First-principles data

| Crystal | Space group | Theory | Remark | net magnetization [μB per atom] |
|---|---|---|---|---|
| AgClF | Cmmm | r²SCANh | - | 0.33 |
| tetragonal Ba3Os2O7 | I4/mmm | r²SCAN+rVV10 | the magnetic order is undecided | 0.33 |
| hexagonal ScPtSn | P-62c | PBE | - | 0.00 |
| RbCr2RuO8 | C2/m | r2SCAN | - | 0.00 |
| trigonal FeW2ReCl12 | P-31m | r²SCAN+U+rVV10 | the magnetic order is undecided | 0.00 |
| monoclinic SrSnS2 | Cc | rev-vdW-DF2 | - | 0.00 |
| tetragonal Pt2Sb | I4/mcm | r2SCAN | - | 0.00 |
| hexagonal Bi2Ge2Te5 | P-3m1 | r²SCAN+D4 | - | 0.00 |
| tetragonal Li2Rh4ZnGa | P4/mmm | r2SCAN | - | 0.00 |
| hexagonal BaGaGe | P-6m2 | r2SCAN | - | 0.00 |
| hexagonal La3Pd3GaP2 | P63/mmc | r2SCAN | - | 0.06 |
| rhombohedral Na2Au3Tl | R-3m | PBE | - | 0.00 |
| Ca2Ni3Mn2O12 | C2/m | r²SCAN+U | - | 0.00 |
| K2As3 | Fmmm | r2SCAN | - | 0.00 |
| SiOCl2 | P-1 | r²SCAN+rVV10 | - | 0.00 |
| tetragonal Sr2RhH5 | I4mm | r2SCAN | - | 0.00 |
| monoclinic Zr2CrFeGe2 | P21/m | r2SCAN | - | 0.00 |
| monoclinic LiHg2O2 | C2/m | r2SCAN | - | 0.00 |
| monoclinic CuFe2F8 | C2/m | r²SCAN+U | - | 0.00 |
| trigonal MnPO3 | P-31m | r²SCAN+U | - | 0.00 |
| tetragonal CuBe3S4 | P-4m2 | r²SCAN+rVV10 | - | 0.00 |
| hexagonal titanium trifluoride (TiF3) | P63/mcm | r²SCAN+rVV10 | - | 0.00 |
| cubic Li2MnAs | F-43m | PBE | - | 0.97 |
| VCrNiGa | F-43m | r2SCAN | - | 0.01 |
| hexagonal TlSr2O3Cl | P-6m2 | r2SCAN | - | 0.00 |
| tetragonal TlAlTe2 | I-4m2 | r²SCAN+rVV10 | - | 0.00 |
| orthorhombic Cr2Ir3B4 | Cmmm | r2SCAN | - | 0.00 |
| Sr2YMoO6 | C2/m | r²SCAN+U | - | 0.00 |
| tetragonal LiSc2AuSn2 | I-42d | r2SCAN | - | 0.00 |
| beta-Cu2HgI4 | I-42m | r2SCAN | - | 0.00 |
| orthorhombic nitrosyl bromide (NOBr) | Pnma | HSE06+D3 | - | 0.00 |
| RbAu2 | P6/mmm | r2SCAN | - | 0.00 |